DFT results

LAK on r2SCAN geometries gives an O atom (bonded to 3 In and 1 Zn; 2.72 Å from the defect) at an O vacancy (charge 0; the missing O was bonded to 1 In, 2 Ga and 1 Zn; nearest metals Ga at 1.6 Å, In at 2.1 Å, Ga at 2.2 Å, Zn at 2.5 Å and Ga at 2.9 Å) in a-InGaZnO4 (low density, 4.75 g/cc) (remark: such values missed their lab check; a learned potential made the glass) a quadrupole coupling C_Q of ¹⁷O of 1.68 MHz.